{"compound": "trigonal SrCaAg₂P₂", "space_group": "P3̄m1", "method": "DFT-PBEsol", "Voigt–Reuss–Hill shear modulus [GPa]": 40.11, "Young's modulus (Voigt–Reuss–Hill average) [GPa]": 100.3, "C11 [GPa]": 158.1, "C12 [GPa]": 62.00, "C13 [GPa]": 32.57}
{"compound": "monoclinic HgGa₂Se₂Te₂", "space_group": "C2", "method": "DFT-PBEsol", "Voigt–Reuss–Hill shear modulus [GPa]": 18.75, "Young's modulus (Voigt–Reuss–Hill average) [GPa]": 47.53, "Poisson's ratio (Voigt–Reuss–Hill average)": 0.267, "polycrystalline P-wave velocity [km s⁻¹]": 3.062, "transverse wave speed c_T in a polycrystalline solid [km s⁻¹]": 1.726}
{"compound": "tetragonal Ag₄TiTe₄", "space_group": "I4̄2m", "method": "PET-OMAD-S+D3(BJ) (machine-learned potential)", "Voigt–Reuss–Hill shear modulus [GPa]": 9.70, "Young's modulus (Voigt–Reuss–Hill average) [GPa]": 27.49, "C11 [GPa]": 67.83, "C12 [GPa]": 46.91, "C13 [GPa]": 49.91, "C33 [GPa]": 70.18}
{"compound": "orthorhombic MgZrNi₂", "space_group": "Amm2", "method": "SevenNet-l3i5 (machine-learned potential)", "Voigt–Reuss–Hill shear modulus [GPa]": 29.88, "Young's modulus (Voigt–Reuss–Hill average) [GPa]": 81.83, "Poisson's ratio (Voigt–Reuss–Hill average)": 0.369, "polycrystalline P-wave velocity [km s⁻¹]": 4.897, "transverse wave speed c_T in a polycrystalline solid [km s⁻¹]": 2.228, "elastic-constant Debye temperature T_D [K]": 296.3}
{"compound": "orthorhombic In₅NP₄", "space_group": "Imm2", "method": "DFT-PBEsol", "Voigt–Reuss–Hill shear modulus [GPa]": 33.68, "Young's modulus (Voigt–Reuss–Hill average) [GPa]": 87.70, "Poisson's ratio (Voigt–Reuss–Hill average)": 0.302, "empirical Vickers hardness estimate [GPa]": 5.086, "polycrystalline P-wave velocity [km s⁻¹]": 4.812, "transverse wave speed c_T in a polycrystalline solid [km s⁻¹]": 2.563}
{"compound": "AgSnSb", "space_group": "F-43m", "method": "DFT-r2SCAN", "Voigt–Reuss–Hill shear modulus [GPa]": 5.63, "Young's modulus (Voigt–Reuss–Hill average) [GPa]": 16.41, "C11 [GPa]": 90.61, "C12 [GPa]": 49.02, "C44 [GPa]": 1.34, "Poisson's ratio (Voigt–Reuss–Hill average)": 0.457}
{"compound": "orthorhombic Y₂Mn₂CoRuGe₄", "space_group": "C222", "method": "MACE-MPA-0 (machine-learned potential)", "Voigt–Reuss–Hill shear modulus [GPa]": 54.23, "Young's modulus (Voigt–Reuss–Hill average) [GPa]": 140.2, "Poisson's ratio (Voigt–Reuss–Hill average)": 0.293, "polycrystalline P-wave velocity [km s⁻¹]": 5.080, "transverse wave speed c_T in a polycrystalline solid [km s⁻¹]": 2.750, "elastic-constant Debye temperature T_D [K]": 354.7}
{"compound": "Nb2Se5", "space_group": "C2/c", "method": "MACE-MPA-0 (machine-learned potential)", "Voigt–Reuss–Hill shear modulus [GPa]": 17.53, "Young's modulus (Voigt–Reuss–Hill average) [GPa]": 39.87, "Poisson's ratio (Voigt–Reuss–Hill average)": 0.138, "polycrystalline P-wave velocity [km s⁻¹]": 2.791, "transverse wave speed c_T in a polycrystalline solid [km s⁻¹]": 1.810, "elastic-constant Debye temperature T_D [K]": 200.2}